Simulation summary

crystal & case & theory & remark & r_min(Mo-Mo) within the cluster [Å] & shortest distance to a surface O atom [Å] & Σq_Bader over the cluster atoms [e] & net spin magnetisation of the cluster by Hirshfeld partitioning [Bohr magnetons] & E_adh, frozen free-cluster reference (positive = bound) [eV] \\
\hline
2-atom Mo cluster on TiN(111) terminated by a complete O layer at the positions of the next N layer & most stable flat-lying geometry & r²SCAN+rVV10 & an idealized termination & 2.13 & 2.02 & 1.56 & 2.0 & 3.13 \\